| formula | system | functional | remark | length of the new Ta-F bond in the product [Å] |
|---|---|---|---|---|
| noncrystalline Ta2O5 surface with 4.7 OH per 100 Å² | etch step *Ta + *OH + HF(g) + HF(g) → *Ta-F + HF(g) + H2O(g) (HF turning OH into H2O, with a second HF as the proton's relay), at a site with one Ta that starts bonded to O at 1.88, O at 1.89, O at 1.90, O at 1.91 and O at 2.05 Å, 1.27 nm² cell | r2SCAN+rVV10 | one patch of a glass that a learned potential made; the surface is metastable, as it has a lower form | 1.86 |